First-principles data

Task: estimate the PBEsol result for Ti₃NbC₄ (space group Pm-3m, #221) (remark: doubtful).
Answer: enthalpy of mixing ΔH_mix from the Fm-3m end members TiC and NbC -30.58 meV per atom